First-principles data

- rock salt RbH in Fm-3m, cubic: PBEsol static dielectric constant 8.4
- InScAl2O6 in P21/c, monoclinic, (010)-oriented surface, 7.7 Å film: PBE valence band maximum below the vacuum level 5.87 eV
- LaIrSi3 in I4mm, tetragonal, (100)-oriented surface, 8.6 Å film: PBE surface formation energy 1.22 J m-2
- AlN in Fm-3m, cubic, (110)-oriented surface, 7.2 Å film: SCAN valence band maximum below the vacuum level 4.68 eV [measured: AlN (P63mc): ionisation energy = 9.5 eV (air-exposed epitaxial film, unchanged after sputter and anneal, synchrotron ARUPS)]